First-principles data

| Compound | Symmetry | System | Method | Remark | Result |
|---|---|---|---|---|---|
| monoclinic Ga2O3 | - | Vac_{Ga}–Ti_{Ga} center, charge +1, spin 1/2, on the Ga site with 4 O at a mean 1.84 Å and the Ga site with 4 O at a mean 1.84 Å, about C2 symmetry, nucleus: O with 4 Ga at 1.88 to 2.09 Å, 2.79 Å from the atom with the most spin, mean of 2 alike | HSE06 | the ground state is unsure; may be spin-contaminated | ¹⁷O isotropic hyperfine coupling constant -2.90 MHz; anisotropic ¹⁷O hyperfine coupling constant b (A∥ = a + 2b) -3.80 MHz; C_Q(¹⁷O) -2.33 MHz; η_EFG 0.35; site spin magnetisation (Voronoi-cell integration) 0.019 electrons; s-orbital spin population in the atom's PAW sphere 0.001 electrons |
| regular Ge-Ge bond near the nitrided GeO2/Ge(001) interface | - | 1.1 Å into the Ge from interface 2, at a site bonded to 3 Ge + 1 N | HISS | one site in one model; its rebonding leaves an atom further out short of a bond; the same calculation in HSE06 missed its lab check | effective U for charge state +1 -1.46 eV |
| the aqueous cleavage of the Ga-O bond of Ga(OH)2(H2O)-OSi(OH)3 (a cluster model of a silicate of Ga) by acid hydrolysis with H3O⁺ | - | 3 further explicit waters, etchant at 1 mol/L, hydrolysis | LC-ωPBE-D3(BJ)/SMD//B3LYP-D4 | this method missed its lab check; includes the metal's uptake of water; the metal may hold too few waters; forms with a further bridge, which can be much lower, were left out | free energy of the pre-reaction complex with respect to the isolated reactants at 25 °C -1.4 kJ mol⁻¹; product-complex free energy at 25 °C, referenced to the free reactants 8.0 kJ mol⁻¹ |
| amorphous-phase MgSiO3 | - | one Ne atom | transition-state theory on rev-vdW-DF2 on r2SCAN+rVV10 geometries | not checked against measurements; a learned potential made the glass; uncertain by an order of magnitude or more; a real film may be far more permeable; in some cells counted from a lower form of the glass | decadic logarithm of the gas permeability coefficient in mol/(m s Pa), low-concentration limit, 25 °C, median of 5 model cells -46.1; decadic logarithm of the gas permeability coefficient in mol/(m s Pa), low-concentration limit, 200 °C, median of 5 model cells -34.1; decadic logarithm of the gas permeability coefficient in mol/(m s Pa), low-concentration limit, 400 °C, median of 5 model cells -28.0; decadic logarithm of the gas permeability coefficient in mol/(m s Pa), low-concentration limit, 900 °C, median of 5 model cells -21.9 |
| ZnTe | F-43m, #216 | Vac_{Zn}, total spin moment of 0 μB in the 0 charge state and 1 μB in the -1 charge state | r2SCAN + one-dimensional multiphonon theory with HSE06 coupling | the spin is unsure; one vibration describes it poorly; one charge would lose its carrier to a band; other routes probably dominate; such values missed their lab check badly, and real capture can be far faster | electron trapping cross-section at 300 K, direct multiphonon mechanism, trap charge 0 before capture 1e-18 cm² |
| a parallel bilayer of CdI2-type ZnBr2 on SnSe2 in AbC AbC stacking | - | sites lettered from the bottom, anions in capitals, strained to a common lattice | HSE06 on r2SCAN+rVV10 geometries | not checked against measurements | calculated band gap 1.44 eV |
| siloxane-terminated α-quartz SiO2(0001), bare | - | etch step (*O)2SiF2 + HF(g) + H2O(g) → (*O)SiF3 + *OH + H2O(g) (HF breaking the Si-O back bond, with H2O as the proton's relay; once the site has reacted with 2 HF), simulation cell of 1.44 nm² | transition-state theory on HSE06-D3(BJ)//r2SCAN+rVV10 | r2SCAN+rVV10 missed its lab check on barriers; the products lie above the transition state | log10 of the forward rate constant (s⁻¹) at 25 °C, starting from the adsorbed reactant 3.4; log10 of the forward rate constant (s⁻¹) at 250 °C, starting from the adsorbed reactant 6.2; log10 of the forward rate constant (s⁻¹) at 600 °C, starting from the adsorbed reactant 7.6 |
| hydroxylated hexagonal La2O3(0001), with 10.0 OH per nm² | - | surface O atom (bonded to H and 2 La; accepting an H bond from O; 0.1 Å below the adsorbate-free surface's top heavy atom) beside reacted SiH2I2 (split into H2ISi (on O) and I (on La)), coverage 0.83 per nm² | r2SCAN on r2SCAN+rVV10 geometries | one of several forms of this termination; the surface is metastable, as it has a lower form; other products may be lower | net Bader charge of the oxygen atom in the ground state -1.33 e |
| Br_S-doped wurtzite CdS (P63mc, 2.78% of S sites, 5.5×10²⁰ cm⁻³) | - | neutral dopants in a periodic supercell, lattice constants fixed at the undoped r2SCAN+rVV10 values, without SOC | LAK on r2SCAN geometries | the same calculation in HSE06 missed its lab check | calculated doping-induced change in the separation of the host-like conduction and valence band edges -0.014 eV |
| P diffusion along the (21-31) twin boundary in hcp Ru | - | - | RPBE | the same calculation in r2SCAN missed its lab check | energy of the segregated solute minus that at its most stable site in bulk Ru -1.95 eV |
| CH group replacing one Se atom in a suspended 1T-ZrSe2 monolayer | - | - | dielectric-dependent range-separated hybrid r2SCAN | a shallow level, mostly set by the cell's size; depends on the cell's size; one charge is never the lowest in HSE06 (negative U); such values missed their lab check | (0/-) acceptor level above the valence band 0.49 eV; (0/-) acceptor level below the conduction band 1.33 eV; position of the 0/-1 defect transition level relative to E_vac -6.00 eV |
| amorphous indium gallium oxide with an atomic In:Ga ratio of 1:2 | - | O atom (neighbours Ga at 1.86 Å (which has 4 O), Ga at 1.87 Å (5 O), Ga at 1.91 Å (4 O); 3.06 Å from the defect) at an O vacancy (charge +2; the missing O was bonded to 2 Ga; nearest metals Ga at 1.9 Å, Ga at 2.7 Å, Ga at 2.8 Å, In at 2.8 Å and Ga at 3.1 Å) | LAK ΔSCF on r2SCAN geometries | not checked against measurements; a learned potential made the glass; without the cell's charged background, about 0.2 eV higher per unit of positive charge | O 1s BE shift vs. mean O BE of the defect-free film 0.55 eV |
| amorphous indium zinc oxide with an atomic In:Zn ratio of 2:1 | - | O atom (bonded to 1 In and 3 Zn; to 2 In and 2 Zn without the defect; 3.23 Å from the defect) at interstitial H (charge -1; as H on metal; nearest metals Zn at 1.7 Å, In at 1.9 Å, Zn at 2.8 Å, Zn at 3.0 Å and Zn at 3.4 Å) | HSE06 on r2SCAN geometries | such values missed their lab check; a learned potential made the glass; usually not the lowest form at this charge; includes a lasting rearrangement of the glass; the sign means little, as η is near 1 | ¹⁷O quadrupole coupling C_Q (eQV_zz/h) 1.99 MHz |
| the second transition state in the aqueous cleavage of the In-As bond of In(OH)2(H2O)-AsH2 (a cluster model of InAs) by OH⁻ | - | no further explicit waters, etchant at 1 mol/L, hydrolysis; at this point: H transfer | B3LYP-D4/C-PCM | - | length of the In–As bond to the leaving group 4.227 Å; modulus of the imaginary frequency ω_i 1172 1/cm |
| H-terminated 4H-SiC(0001) with bilayer steps | - | band of the bend of CH bonded to three Si (mixed with the antisymmetric Si-C stretch of CH bonded to three Si; 4 modes per cell) at the reacting site before the step H* + H* → H2(g) (at two neighbouring atoms of a step's edge (C-H and C-H); with very narrow terraces), in-plane cell area of 2.6 nm² | rev-vdW-DF2 | not checked against measurements | IR intensity per cell from the dynamic dipole normal to the surface 22 km/mol |
| gaseous RhCp(C4H6) | - | name: (butadiene)(cyclopentadienyl)rhodium | G0W0@ωB97X-D3(BJ)//ωB97X-D3(BJ) | not checked against measurements | E_B of occupied level 19 (numbered from the HOMO, degenerate levels grouped) 25.4 eV; E_B of occupied level 20 (numbered from the HOMO, degenerate levels grouped) 26.9 eV |
| gas-phase dissociative ionization e⁻ + Pt(CO)3(CNMe) → Pt(CO)2(CNMe) + CO⁺ + 2 e⁻ | - | CNMe: methyl isocyanide | B2GP-PLYP-D3(BJ)//ωB97X-D3(BJ) | not checked against measurements | 0 K thermochemical limit for the reaction 14.75 eV |
| Si- and Ce-codoped o-Hf0.5Zr0.5O2 (Pca2₁), Si at 3.12% and Ce at 3.12% of the cation sublattice | - | stress-free, single Hf15Zr15SiCeO64 special quasirandom structure, collective polarization reversal through the nonpolar tetragonal intermediate | r2SCAN | the same calculation in r2SCAN+rVV10 missed its lab check; the tetragonal structure is distorted; real films switch at far lower fields | theoretical intrinsic coercivity from the steepest slope of the polarization-reversal path, forward 10.2 MV/cm; homogeneous-switching coercive field from the path's steepest slope, backward 8.8 MV/cm |
| OsAl | Pm-3m, #221 | freestanding nanowire (growth direction [110], diameter 0.99 nm), 24 atoms per unit cell, composition Al12Os12 | RPBE on rescaled r2SCAN geometries | not checked against measurements; partly reconstructed from the ideal cut | per-atom excess energy E_exc vs. bulk (0 K) 0.801 eV atom⁻¹; effective surface energy γ_eff at 0 K (excess energy per nominal area) 2.29 J/m2 |
| monoclinic HfO2 | P21/c, #14 | Zr_{Hf}–La_{Hf} center, charge state -1 | r2SCAN | such values missed their lab check, which had only other elements; the frozen core may make Hf's shifts 10 to 20% too large | Hf 4f binding energy shift relative to defect-free bulk in the initial-state approximation (single atom 2.8 Å from the defect centre) -0.28 eV; Hf 4f binding energy shift relative to defect-free bulk in the initial-state approximation (single atom 3.2 Å from the defect centre) -0.33 eV |
| amorphous-phase GeO2 | - | one HF molecule, min.-energy site, 1 cell, d(center–nearest atom) = 2.44 Å in pristine glass, min. contact d(H···O) = 1.61 Å | PBE0-D3(BJ) on r2SCAN+rVV10 geometries | not checked against measurements; a learned potential made the glass | energy of solution from the gas phase (negative if energetically favourable) -0.50 eV |
| C DB (3 Si back-bonds) with P on the C site, Al2O3/4H-SiC(0001) near-interface | - | 1.1 Å deep in 4H-SiC, interface 2, C-face (000-1) 4H-SiC/Al2O3 | r2SCAN | one site in one model; not checked against measurements | passivation reaction energy (negative if exothermic) exchanging atoms with black P and graphite (Fermi level at mid-gap of 4H-SiC) -0.25 eV |
| MgZnO2 | Pmc21, #26 | C_{O}, chemically ordered alloy, host site 2a with 2 Mg/2 Zn coordination, d_avg = 1.98 Å, Δμ = 0 relative to the pure elements | r2SCAN with HSE06 band edges | not checked against measurements | defect formation energy E^f for a mid-gap Fermi level 8.32 eV; thermodynamically stable charge state at E_F = E_VBM + E_g/2 0.00 e |
| gaseous NiCl(OH) | - | name: chloro(hydroxo)nickel | binary-encounter-Bethe (BEB) theory on G0W0 levels//ωB97X-D3(BJ) | not checked against measurements | electron-impact total ionization cross section (TICS) at 12 eV 0.0826 Å²; electron-impact total ionization cross section (TICS) at 15 eV 1.01 Å²; electron-impact total ionization cross section (TICS) at 20 eV 2.67 Å²; electron-impact total ionization cross section (TICS) at 30 eV 5.06 Å²; electron-impact total ionization cross section (TICS) at 50 eV 7.37 Å²; electron-impact total ionization cross section (TICS) at 70 eV 8.15 Å² |
| amorphous In-Ga oxide (In:Ga = 3:1) | - | O atom (neighbours In at 2.15 Å (which has 5 O), In at 2.20 Å (4 O), In at 2.22 Å (6 O), In at 2.40 Å (6 O); 3.27 Å from the defect) at an O vacancy holding one H (charge 0; as H on metal; the missing O was bonded to 2 In and 1 Ga; nearest metals In at 2.0 Å, Ga at 2.2 Å, Ga at 2.9 Å, In at 3.3 Å and In at 3.6 Å) | LAK on r2SCAN geometries | not checked against measurements; a learned potential made the glass; it may ionize in a larger cell; this form is never the stable one in HSE06 | ¹⁷O a_iso -106 MHz; principal value of A(¹⁷O) with the smallest magnitude -96.0 MHz; principal ¹⁷O hyperfine coupling constant of intermediate magnitude -96.0 MHz; ¹⁷O hyperfine principal value (largest in magnitude) -124 MHz |
| amorphous-phase GeS2 | - | reaction Ge-S + H2 → Ge-H + H-S of one molecule with one Ge-S bond, one representative site, d(Ge–S) = 2.26 Å, ∠Ge–S–Ge = 82°, attacked Ge bound to 4 S, leaving S to 2 Ge | r2SCAN on r2SCAN+rVV10 geometries | not checked against measurements; a learned potential made the glass | E(pre-reaction complex) − E(empty glass) − E(free molecule) 0.31 eV |
| subsurface fluorine occupying an interstitial position in W(110) | - | least tightly bound of 6 adsorbed F per cell (10.5 per nm²), incorporated at its most favorable site 2.15 to 4.3 Å into the slab, with the others kept on the surface | rev-vdW-DF2 | - | magnitude of the largest host-atom displacement from all F in the simulation cell 0.55 Å; lattice distortion energy of the host per cell, induced by all F atoms together 3.21 eV |
| monolayer TiOI2 (NbOI2 type) | - | relaxed from a polar start | r2SCAN | the same calculation in r2SCAN+rVV10 missed its lab check | chain-axis polar displacement of the metal ions 0.221 Å |
| N2H4* → NH2NH* + H* on Ir(111) already carrying 7.8 × 10¹⁴ CO/cm² | - | in-plane cell area 1.03 nm² | r2SCAN+rVV10//rev-vdW-DF2 | the same calculation in rev-vdW-DF2 missed its lab check on clean surfaces' barriers; the layer rearranges into a higher form than its reference, and a lower one may exist | barrier height from the adsorbed reactant to the transition state 0.86 eV; reverse reaction barrier with respect to separately adsorbed products 1.00 eV; transition-state destabilization relative to the clean surface, both energies referenced to the gas (positive = less stable) 0.37 eV |
| BN | F-43m | C on N's site next to interstitial H, charge -1, spin 1/2, about Cs symmetry, nucleus: N with 1 H at 1.04 Å and 3 B at 1.53 Å, 2.38 Å from the atom with the most spin | r2SCAN on HSE06 geometries | this charge is never the stable one; in a test radical the isotropic part was over 25% off the all-electron value | ¹⁴N isotropic hyperfine coupling constant 38.3 MHz; dipolar hyperfine coupling T of ¹⁴N (A∥ = A_iso + 2T) 3.61 MHz |
| cyclic CH(SiI)CHCHCHCH adsorbed on the Si-terminated HfSi(210) surface (lattice parameters b < c < a) | - | - | rev-vdW-DF2 | some starts fell apart, so it may be short-lived | nearest surface Hf distance from adsorbate I 2.94 Å; d_min(Si_ads-Si_surf) 2.35 Å; nearest surface Hf distance from adsorbate Si 2.59 Å; nearest surface Hf distance from adsorbate C 2.75 Å; length of the I–Si bond in the adsorbed state 2.81 Å; length of the Si–C bond in the adsorbed state 1.98 Å |
| OH adsorbed on Mo(321) already carrying 10.8 F adatoms per square nanometre | - | in-plane cell area 1.11 nm² | r2SCAN+rVV10//rev-vdW-DF2 | the same calculation in rev-vdW-DF2 missed its lab check on clean surfaces | ΔE_form (ref. H2O(g) and H2(g)) -1.16 eV; shift in adsorption energy vs. the clean surface (positive if weaker) 0.83 eV |